β-Si3N4(0001) with 6.0 NH2 and 6.0 NH per nm², band of the skeletal bend at C bonded to three C and Hf (mixed with the skeletal bend at CH bonded to two C and Hf; the lower in wavenumber of 2 such; 4 modes per cell) at the reacting site after the step N-H* + Hf(MeCp)2Me(OMe) → N-Hf(MeCp)2(OMe)* + CH4, 1.5 nm² cell by r2SCAN+rVV10 (remark: the product may have lower forms; less sure, as it couples to atoms that were held) -> assigned motion's contribution to the vibrational band 35 %
amorphous SiO2 slab bearing 4.1 OH per square nanometer of surface, band of the bend of OH bonded to Si (mixed with the Si-O stretch of OH bonded to Si; the lower in wavenumber of 2 such; one mode per cell) at the reacting site before the step O-H* + O-SiCl3* → (O)2SiCl2* + HCl (earlier: SiCl4 binds at O-H and loses Cl as HCl), computational cell 1.5 nm² in area by r2SCAN+rVV10 (remark: one small patch, and a learned potential made the glass) -> assigned motion's contribution to the vibrational band 49 %
bare α-Al2O3(0001), band of the torsion of CH3 bonded to Si (2 modes per cell) at the reacting site after the step SiMe3(NMe2) → SiMe3* + NMe2*, 1.4 nm² cell by r2SCAN+rVV10 (remark: the product may have lower forms) -> assigned motion's contribution to the vibrational band 78 %
Cu(111) with no preadsorbed species, band of the bend of CH bonded to two C (mixed with the C-C stretch of CH bonded to two C; the highest in wavenumber of 8 such; 2 modes per cell) at the reacting site after the step aniline → NHPh* + H* (aniline dissociates at a bond to H), computational cell 0.9 nm² in area by r2SCAN+rVV10 (remark: the product may have lower forms) -> assigned motion's contribution to the vibrational band 51 %
otherwise H-covered Si(111), band of the Si-Ge stretch of GeH3 bonded to Si (mixed with the motion of the slab's own bonds; one mode per cell) at the reacting site after the step GeH4(g) → GeH3* + H* (at two neighbouring top atoms (bare Si and bare Si)), 1.2 nm² cell by r2SCAN+rVV10 (remark: the product may have lower forms; less sure, as it couples to atoms that were held) -> assigned motion's contribution to the vibrational band 65 %
OH/H-terminated Ge(100)-(2×1) (one of each per dimer, all OH on the same side of the dimer row), band of the skeletal bend at Mo bonded to Cl and three O (mixed with the skeletal bend at Ge bonded to three Ge and O; the lower in wavenumber of 2 such; one mode per cell) at the reacting site after the step O-H* + MoO2Cl2 → O-MoO2Cl* + HCl, computational cell 1.3 nm² in area by r2SCAN+rVV10 (remark: the product may have lower forms) -> assigned motion's contribution to the vibrational band 56 %
amorphous Si2N2O with 1.7 NH2, 3.4 OH and 3.4 NH per nm², band of the bend of OH bonded to Si (mixed with the antisymmetric Si-N stretch of NH bonded to two Si; the 2nd highest in wavenumber of 3 such; one mode per cell), 1.2 nm² cell by r2SCAN+rVV10 (remark: one small patch, and a learned potential made the glass) -> assigned motion's contribution to the vibrational band 53 %
hydroxylated w-ZnO(10-10) with terminal OH, bridging OH and H2O coverages of 3.0, 3.0 and 3.0 nm⁻² respectively, band of the bend of OH bonded to three Zn (mixed with the wag of OH2 bonded to Zn; the lower in wavenumber of 2 such; 4 modes per cell), computational cell 1.3 nm² in area by r2SCAN+rVV10 -> assigned motion's contribution to the vibrational band 74 %